r²SCAN on r²SCAN+rVV10 geometries gives a surface Al atom (bonded to 3 N and F; 1.8 Å below the adsorbate-free surface's top heavy atom) beside intact adsorbed HCl on AlN(0001), with three F for every four top Al atoms (coverage 1.00 per nm²) (remark: the slab has an unscreened polarization field; at best metastable, as a reacted form is lower; a bond of the surface opens) a Q_Bader of Al (ground state) of 2.42 e and a QTAIM charge of Al in the presence of the core hole, including the hole's charge of 2.65 e.